Calculations on In at the Σ9 symmetric tilt boundary with GB plane (114) and tilt axis [11̄0] in bcc Mo (solute coverage of one atom per 0.84 nm²) with GGA-PBEsol (remark: the same calculation in r2SCAN missed its lab check) yield a ΔE_seg for the most stable segregation site, bulk Mo substitutional reference (negative = attractive) of -1.41 eV.